Simulation summary

DFT (r2SCAN) run on α-Al2O3 (R-3c), Be on Al's site, charge +2, C3 symmetry, atom: the defect's Be, with 3 O as neighbours (remark: the ground state's spin is unsure) finished: single-atom (Einstein) wavenumber (stiffest axis, with all other atoms held) = 791 cm-1, single-atom (Einstein) wavenumber (middle axis, with all other atoms held) = 786 cm-1, single-atom (Einstein) wavenumber (softest axis, with all other atoms held) = 421 cm-1